First-principles data

We ran r²SCAN+U on Ba4MnSn3O12 in Im-3m and found that its conduction-band effective mass is 1.20 mₑ.

When In2GeTe in #122 is calculated with r²SCAN+rVV10, the conduction-band effective mass is 0.03 mₑ.

We ran r²SCAN+rVV10 on C16H11Cl2NOS in #2 and found that its conduction-band effective mass is 8.70 mₑ.

We ran DFT (r2SCAN) on CsAg3Cd4F12 in #204 and found that its conduction-band effective mass is 0.45 mₑ.

When Ca2ZnIrO6 in C2/m is calculated with DFT (r2SCAN), the conduction-band effective mass is 2.60 mₑ.

When K2ZnSbH in #11 is calculated with r²SCAN+rVV10, the conduction-band effective mass is 0.77 mₑ.

We ran DFT (r2SCAN) on NaLi2(NH)(NH2) in #6 and found that its conduction-band effective mass is 0.49 mₑ.

We ran r²SCAN+rVV10 on C11H16Cl2N2O2Zn in #2 and found that its conduction-band effective mass is 12.00 mₑ.

When C7H15N3O6 in #1 is calculated with r²SCAN+rVV10, the conduction-band effective mass is 7.30 mₑ.

When PbCd2Cl6 in P-31m is calculated with r²SCAN+rVV10, the conduction-band effective mass is 0.80 mₑ.

When C18H10Cd2N4O12 in #12 is calculated with r²SCAN+rVV10, the conduction-band effective mass is 10.00 mₑ.

We ran r²SCAN+U on Rb3CuNi2F9 in #12 and found that its conduction-band effective mass is 4.40 mₑ.